formula & symmetry & system & method & remark & result \\
\hline
CrSi2 & Fddd & (010) surface plane, 9.5 Å thick layer & r2SCAN meta-GGA & - & largest spin moment on one atom 1.892 μB \\
MoWZrN2 & Cc & B_i^× defect, 30-atom simulation cell, with respect to the elemental phases & HSE06 hybrid DFT & doubtful: it includes the strain energy of another functional's geometry & defect formation energy 0.48 eV \\
Ni5Pd2Fe & I4/mmm & (100) surface plane, 3.6 Å thick layer & DFT (PBEsol) & - & surface energy 2.34 J/m² \\
ordered HfSnS1.5Se2.5 & P3m1 & Bi_Se defect (site 3 of 5), sublattice concentration 1/15 & rVV10 & - & substitution energy 2.69 eV \\
Ca2MgO3 & P-3m1 & (11-20) surface, 4.9 Å film & DFT-LDA & - & electron affinity 1.84 eV \\
zircon-type HoAsO4 & - & - & HSEsol & doubtful: the run may have ended in a false, metastable or unconverged electronic or spin state & calculated band gap 0.00 eV \\
AlGa2In3As6 & Pmm2 & Si_Ga defect, sublattice concentration 1/4 & r2SCAN meta-GGA & - & calculated widest gap near the Fermi level 0.402 eV; calculated gap between filled and empty levels 0.000 eV \\
IrTaCa & P4/nmm & (100) surface plane, 8.9 Å thick layer & r2SCAN meta-GGA & - & work function 3.59 eV \\
Ra2TeF2 & I4/mmm & (100) surface plane, 6.6 Å thick layer & r2SCAN meta-GGA & - & surface energy 0.87 J/m² \\
InCuPt6 & P4/mmm & V_Pt^× defect (next to 4 Cu and 8 Pt), 32-atom supercell & r2SCAN meta-GGA & - & mean outward shift of the defect site's first shell of neighbours -0.052 Å; largest shift of a host atom 0.067 Å \\
Al5GaAs3Sb3 & Pm & V_As^× defect (site 2 of 3), 24-atom supercell & r2SCAN meta-GGA & - & mean outward shift of the defect site's first shell of neighbours -0.106 Å; largest shift of a host atom 0.637 Å \\
Fe2CoGe & F-43m & Cd substituting for Ge, 1 in 8 & r2SCAN meta-GGA & - & density of states within about 0.4 eV of the Fermi level 0.633 states/eV per atom; spin polarisation near the Fermi level -35.16 %; net spin moment of the cell 46.66 μB; largest spin moment on one atom 2.791 μB \\